Q: What does PBEsol ΔSCF on r²SCAN+rVV10 geometries give for a surface Ru atom (bonded to 6 Al and 4 Ru, and to N of the adsorbate; 0.2 Å above the adsorbate-free surface's top heavy atom) beside intact adsorbed SiH3(NMe2) on bare, unpassivated (110) RuAl (adsorbed at an areal density of 1.00/nm²) (remark: its lab check passed, but had no case like this; at best metastable, as a reacted form is lower)?
A: The core-level Ru 3d5/2 binding-energy shift (relative to the substrate's own line) is 0.22 eV.